Computed values

Formula	Symmetry	Case	Method	Remark	Isotropic ¹⁷O hyperfine coupling a [MHz]	Axial ¹⁷O hyperfine coupling b (A∥ = a + 2b) [MHz]
θ-Al2O3	-	Ga–H defect pair (Ga_Al–H_i), charge 0, spin 1/2, on the Al site with 4 O at a mean 1.77 Å, about C1 symmetry, nucleus: O with 1 Ga at 1.83 Å and 2 Al at 1.83 to 1.86 Å, 2.24 Å from the atom with the most spin	r2SCAN on HSE06 geometries	this charge is never the stable one; in a test radical the isotropic part was over 25% off the all-electron value	-52.5	-9.19
monoclinic HfO2	P21/c	S–Ta defect pair (S_O–Ta_Hf), charge -1, spin 1, on the O site with 3 Hf at a mean 2.08 Å, about C1 symmetry, nucleus: O with 3 Hf at 2.12 to 2.24 Å and 1 Ta at 2.24 Å, 2.24 Å from the atom with the most spin	r2SCAN on HSE06 geometries	in a test radical the isotropic part was over 25% off the all-electron value	-2.10	-1.81